DFT results

PBE0@PBE predicts that a (11-20)-oriented surface of trigonal Mg2Zn2S3Se (space group P3m1) (t_film = 3.9 Å) has a calculated minimum direct band gap of 4.795 eV.